Calculated properties

| compound | symmetry | case | functional | remark | surface energy per unit area [J m-2] |
|---|---|---|---|---|---|
| Ag$_5$Cu$_3$ | No. 107 | (100)-oriented surface, 5.9 Å thick layer | MACE-MPA-0 (machine-learned potential) | - | 0.89 |
| CuGa$_2$Te$_4$ | No. 121 | (101)-oriented surface, 15.5 Å thick layer | r2SCAN+D4+SOC | doubtful: it includes the strain energy of another functional's geometry | 0.54 |
| VTa$_2$NbC$_4$ | No. 166 | (11-20)-oriented surface, 7.7 Å thick layer | hybrid DFT (HSE06) | doubtful: it includes the strain energy of another functional's geometry | 3.44 |
| MoCo$_3$ | No. 59 | (100)-oriented surface, 8.0 Å thick layer | DFT (r2SCAN) | doubtful | 2.61 |
| Sc$_3$InN$_4$ | No. 59 | (010)-oriented surface, 11.3 Å thick layer | DFT (PBEsol) | - | 1.18 |
| Hf$_3$Zr$_2$CN$_4$ | No. 107 | (110)-oriented surface, 6.8 Å thick layer | DFT (r2SCAN) | - | 1.59 |
| SrTe$_3$ | No. 113 | (100)-oriented surface, 7.8 Å thick layer | PET-OMat-S (machine-learned potential) | - | 0.01 |
| Sc$_4$ZrCu$_5$ | No. 123 | (110)-oriented surface, 9.0 Å thick layer | HISS | doubtful: it includes the strain energy of another functional's geometry | 1.44 |
| Ni3S2 | R32 | (0001) surface, 7.0 Å film | DFT (PBEsol) | - | 1.54 |
| BaPd2P4 | I4/mmm | (100) surface, 10.2 Å film | rVV10 | - | 0.69 |
| Ir$_3$Cu$_2$ | No. 166 | (10-11)-oriented surface, 9.2 Å thick layer | hybrid DFT (HSE06) | doubtful: it includes the strain energy of another functional's geometry | 2.58 |
| MoCu$_5$ | No. 123 | (110)-oriented surface, 9.0 Å thick layer | rMS-RPBEl | doubtful: it includes the strain energy of another functional's geometry | 1.89 |